According to r²SCAN with semicore states, an In atom (bonded to 5 O at 2.02 to 2.37 Å) in reduced-density amorphous InGaZnO<sub>4</sub> (ρ = 5.24 g cm⁻³) (no defects, quench #5) (remark: such values missed their lab check, which had only other elements; a learned potential made the glass) has a nuclear quadrupole interaction constant C_Q(¹¹⁵In) of -292 MHz.